amorphous HfO2 with 6.7 OH per nm², surface O atom (bonded to Hf, and to Zr of the adsorbate; level with the adsorbate-free surface's top heavy atom) beside the adsorbed product of the step O-H* + ZrCl4 → O-ZrCl3* + HCl, coverage 0.84 per nm² | r2SCAN+rVV10 (remark: one small patch, and a learned potential made the glass; the product may have lower forms) | length of the O–Hf bond: 2.05 Å | O–Zr bond length to the adsorbate: 1.86 Å